LAK ΔSCF on r²SCAN geometries run on a-InGaZnO₄ (cooling rate 3 K/ps), O atom (of those within 4 Å) whose 1s level changes most at an O vacancy holding one H (charge +1) (remark: not checked against measurements; a learned potential made the glass; some sites include a lasting rearrangement of the glass) finished: 1-standard-deviation spread of the O 1s XPS chemical shift over 24 sites = 0.46 eV
HSE06 hybrid DFT run on cubic diamond (carbon), substitutional boron impurity adjacent to a substitutional germanium impurity, charge 0, spin 1/2, about C3v symmetry, nucleus: C with 4 C at 1.53 to 1.55 Å, 2.29 Å from the atom with the most spin, mean of 3 alike finished: carbon-13 contact hyperfine coupling = 25.2 MHz, dipolar part of the ¹³C hyperfine interaction, (A∥ − A_iso)/2 = 5.75 MHz, integrated spin magnetization in the atom's Voronoi volume = 0.042 electrons, local s-channel spin population (PAW-sphere projection) = 0.004 electrons, spin-up minus spin-down p occupation in the atom's PAW sphere = 0.027 electrons
transition-state theory with Eckart tunneling on r²SCAN-D4//ωB97X-D3(BJ) run on the gas-phase protolysis TiCp(OH)Cl2 + H2O → TiCp(OH)2Cl + HCl (remark: the same calculation in ωB97M-V missed its lab check on rates) finished: common logarithm of the high-pressure limiting rate coefficient in cm³ molecule⁻¹ s⁻¹ at 100 °C = -18.0, common logarithm of the high-pressure limiting rate coefficient in cm³ molecule⁻¹ s⁻¹ at 200 °C = -17.3, common logarithm of the high-pressure limiting rate coefficient in cm³ molecule⁻¹ s⁻¹ at 300 °C = -16.7, common logarithm of the high-pressure limiting rate coefficient in cm³ molecule⁻¹ s⁻¹ at 400 °C = -16.4
LDA on r²SCAN+rVV10 geometries run on free-standing ZrO₂ slab (parent phase: polar orthorhombic Pca21, orientation: (011), cation layers: 8), polar axis c, with 1 HF taken up on each face per 38 Å² cell (remark: not checked against measurements; includes the effect of the field from its faces' net charge; the bare film is only metastable; it may have no barrier to the lower form; only metastable) finished: integral adsorption energy per HF, starting from the uncovered film (negative for exothermic uptake) = -2.591 eV
r²SCAN+rVV10//rev-vdW-DF2 run on Ta(CH3)3Cl2 adsorbed on Al-terminated Al3Ta(110) precovered with 17.2 Al per nm², 1.4 nm² cell (remark: the same calculation in rev-vdW-DF2 missed its lab check on clean surfaces; it binds differently on the clean surface) finished: ΔE_ads relative to the clean surface (positive = weaker adsorption) = 0.09 eV
ωB97X-D3(BJ) run on gas-phase formation of GeHF₃ and H₂ from GeH₂F₂ and HF by protonolysis finished: Ge–H interatomic distance for the bond that reacts in the first reactant = 1.53 Å, Mayer bond index for the Ge-H bond that reacts in the first reactant = 0.93, q_Hirshfeld(Ge) in the first reactant = 0.55 e, d(H–F) of the reacting bond in the second reactant = 0.93 Å, H-F Mayer BO (reacting bond, reactant 2) = 0.97
TASK on r²SCAN geometries run on bulk SiGe (F-43m) in which 1.56% of the silicon sites are occupied by beryllium (impurity density 3.7×10²⁰ cm⁻³), ordered alloy, periodic array of neutral dopants, at the undoped r2SCAN lattice, no spin-orbit coupling (remark: not checked against measurements) finished: rms hole–impurity matrix element times supercell volume at momentum transfer 0.49 Å⁻¹, 0.26 eV from the band edge = 72 eV Å³
transition-state theory on RPBE//r²SCAN+rVV10 run on clean GaP(110), reaction GeH4(g) → GeH3* + H* (dissociative adsorption; GeH3 goes to the Ga atom and H to the P atom) at two bonded surface atoms (bare Ga and bare P), 1.25 nm² cell (remark: r2SCAN+rVV10 missed its lab check on barriers) finished: log10(r/s⁻¹) per free site from the gas at 1 Torr and 400 °C = -6.6, log10(r/s⁻¹) per free site from the gas at 1 Torr and 550 °C = -4.7, log10(r/s⁻¹) per free site from the gas at 1 Torr and 700 °C = -3.3
r²SCAN with half a core hole run on amorphous indium-zinc oxide (5:1 In:Zn), O atom (neighbours Zn at 1.96 Å (which has 4 O), In at 2.11 Å (5 O), In at 2.19 Å (6 O), In at 2.22 Å (6 O)), defect-free, quenched sample 3, 1 eV broadening, energy scale calibrated to ZnO's measured peak (remark: such values missed their lab check; a learned potential made the glass) finished: leading-edge position of the O K-edge XAS at σ_abs = 0.25 Mb = 532.00 eV, center of gravity of the O K-edge absorption from 528 to 548 eV = 538.51 eV, location of the 1st of 3 maxima in the O K-edge absorption cross-section = 534.3 eV, E_peak (O K-edge XAS, 2nd of 3 peaks) = 536.5 eV, oxygen K-edge NEXAFS peak position (3rd peak out of 3) = 538.5 eV
DD-PBE0 on r²SCAN geometries run on interstitial Ag in amorphous LaAlO₃, charge -1, Fermi level at mid-gap, mean over cells' lowest sites (remark: not checked against measurements; a learned potential made the glass) finished: E_sol (ref. free Ag atom) = 1.34 eV
r²SCAN ΔSCF run on 4H-silicon carbide, silicon-on-carbon antisite adjacent to titanium substituting for silicon, 4H polytype, charge 0, on the C site with 4 Si at 1.89 Å and the Si site with 4 C at 1.88 to 1.89 Å, atom: Si with 3 Si at 2.17 to 2.18 Å and 1 Ti at 2.35 Å, part of the defect (remark: such values missed their lab check; the frozen core may make Si's shifts 10 to 20% too large) finished: Si 2p core-level binding energy shift relative to the average over Si sites in the perfect crystal = -3.29 eV, initial-state contribution to the Si 2p core-level shift relative to the average over Si sites in the perfect crystal = -2.85 eV, final-state contribution to the Si 2p core-level shift relative to the average over Si sites in the perfect crystal = -0.44 eV
r²SCAN+rVV10 run on hydroxylated α-Al₂O₃(0001) with 15.3 bridging OH per nm², reaction O-H* + SiMe(OMe)3 → O-SiMe(OMe)2* + MeOH (first ligand exchange), 1.37 nm² cell (remark: the saddle may be that of another motion) finished: zero-point energy correction to the activation barrier from the adsorbed state = -0.02 eV, zero-point vibrational energy (ZPVE) correction to the transition state energy with respect to the isolated reactants = 0.00 eV